First-principles data

When an Al atom occupying a Si lattice site next to an O-on-N antisite in Si2N2O (No. 36) (minimum-energy configuration at every charge state) is calculated with DD-r2SCAN (remark: the supercell may bias an open shell's anisotropy; not checked against measurements), the lowest diagonal component of the elastic dipole tensor in its principal axes, for charge state +1 and a Fermi level at the valence band edge (positive if it swells the crystal) is -1.4 eV, the P2 (principal elastic dipole components ordered P1 ≤ P2 ≤ P3, positive = expansive), q = +1, EF = E_VBM is 0.7 eV and the highest principal component of the elastic dipole tensor, P_max (charge state +1, Fermi level at the valence band maximum, positive for expansion of the host) is 4.0 eV.
When S in an interstitial position in zinc-blende BAs (lowest-energy structure on the migration pathway) is calculated with r2SCAN (remark: not checked against measurements), the lowest eigenvalue of the elastic dipole tensor in charge state 0 (positive for lattice expansion) is 7.2 eV, the second-largest principal component of the elastic dipole tensor for charge state 0 (positive if the defect expands the lattice) is 11.4 eV and the largest eigenvalue of the defect force-dipole tensor at charge 0 (positive when the defect expands the lattice) is 42.1 eV.
When a Be atom occupying an In lattice site next to a Mg atom occupying an In lattice site in InP (minimum-energy configuration at every charge state) is calculated with HSE06, the lowest eigenvalue of the elastic dipole tensor in charge state 0 (positive for lattice expansion) is -7.9 eV, the second-largest principal component of the elastic dipole tensor for charge state 0 (positive if the defect expands the lattice) is -4.4 eV and the largest eigenvalue of the defect force-dipole tensor at charge 0 (positive when the defect expands the lattice) is -1.3 eV.
We ran r2SCAN on interstitial Ni in zinc-blende GaAs (F-43m) (in the lowest form on its migration path) (remark: this method missed its lab check) and found that its lowest eigenvalue of the elastic dipole tensor in charge state 0 (positive for lattice expansion) is 2.3 eV, its second-largest principal component of the elastic dipole tensor for charge state 0 (positive if the defect expands the lattice) is 2.3 eV and its largest eigenvalue of the defect force-dipole tensor at charge 0 (positive when the defect expands the lattice) is 5.3 eV.